First-principles data

According to r2SCAN+rVV10, a 3-atom Mg cluster on Si(111), with one CH3 on each top Si atom (unreacted with the surface) (remark: this method missed its lab check) has an E(heaped or upright) − E(flat-lying) of 0.16 eV.
According to r2SCAN+rVV10, Ag_6 adsorbed on the (2×1) O/Mo(110) surface with 0.50 ML O in triply coordinated sites (unreacted with the surface) (remark: this method missed its lab check; a larger cell may hold a lower, longer shape; the flat form isn't level) has an E(heaped or upright) − E(flat-lying) of 0.01 eV.
At the PBEsol level, Mn4 adsorbed on clean wurtzite ZnO(10-10) (unreacted with the surface) (remark: the same calculation in r2SCAN+rVV10 missed its lab check; rests on an intact structure that is metastable against reacting with the surface; the flat form isn't level) shows an E(heaped or upright) − E(flat-lying) of -0.02 eV.
According to RPBE, 6-atom bismuth cluster on the (111) surface of aluminum (unreacted with the surface) (remark: the same calculation in r2SCAN+rVV10 missed its lab check) has an E(heaped or upright) − E(flat-lying) of 0.49 eV.
At the RPBE level, Ta_4/NiAl(110) (clean surface) (unreacted with the surface) (remark: the same calculation in r2SCAN+rVV10 missed its lab check) shows an E(heaped or upright) − E(flat-lying) of 0.82 eV.
According to r2SCAN+rVV10, 6-atom indium cluster on the (111) surface of iridium (unreacted with the surface) (remark: this method missed its lab check; a larger cell may hold a lower, longer shape) has an E(heaped or upright) − E(flat-lying) of 1.13 eV.
At the PBEsol level, Mn_2/GaAs(110) (clean surface) (unreacted with the surface) (remark: the same calculation in r2SCAN+rVV10 missed its lab check; an atom lies within the surface; the heaped form may be barely stable, or a saddle) shows an E(heaped or upright) − E(flat-lying) of -0.45 eV.
At the r2SCAN+rVV10 level, a 4-atom Nb cluster on Cu(100) (unreacted with the surface) (remark: this method missed its lab check) shows an E(heaped or upright) − E(flat-lying) of 1.83 eV.
According to r2SCAN+rVV10, Fe_5/RuO2(110) (clean surface) (unreacted with the surface) (remark: this method missed its lab check; rests on an intact structure that is metastable against reacting with the surface; the slab's magnetism may be an artefact) has an E(heaped or upright) − E(flat-lying) of 0.27 eV.
According to rev-vdW-DF2, a 4-atom Ag cluster on the β-Si3N4(10-10) surface with NH2 and NH groups at 4.5 and 4.5 per nm², respectively (unreacted with the surface) (remark: the same calculation in r2SCAN+rVV10 missed its lab check) has an E(heaped or upright) − E(flat-lying) of 0.42 eV.
At the r2SCAN+rVV10 level, a 4-atom In cluster on monolayer MoSe2 (unreacted with the surface) (remark: this method missed its lab check) shows an E(heaped or upright) − E(flat-lying) of 0.72 eV.
According to r2SCAN+rVV10, Fe_5/TiC(100) (clean surface) (unreacted with the surface) (remark: this method missed its lab check; its magnetic state differs between methods) has an E(heaped or upright) − E(flat-lying) of -0.29 eV.
According to r2SCAN+rVV10, a 5-atom Sn cluster on Ru(0001) covered by a full monolayer of H in fcc hollow sites (unreacted with the surface) (remark: this method missed its lab check) has an E(heaped or upright) − E(flat-lying) of 1.57 eV.
At the r2SCAN+rVV10 level, an adsorbed W 5-mer on clean rutile-type TiO2(110) (unreacted with the surface) (remark: this method missed its lab check; the program warned about an electronic state; depends on the slab's thickness; the flat form isn't level) shows an E(heaped or upright) − E(flat-lying) of -1.83 eV.
According to rev-vdW-DF2, Fe_5 on hydroxylated monoclinic HfO2(-111) (2.3 terminal, 2.3 bridging OH per nm²) (unreacted with the surface) (remark: the same calculation in r2SCAN+rVV10 missed its lab check; rests on an intact structure that is metastable against reacting with the surface; the flat form isn't level) has an E(heaped or upright) − E(flat-lying) of -1.21 eV.
According to r2SCAN+rVV10, Re_4 cluster on 1L-WS2 (unreacted with the surface) (remark: this method missed its lab check; rests on an intact structure that is metastable against reacting with the surface) has an E(heaped or upright) − E(flat-lying) of -1.18 eV.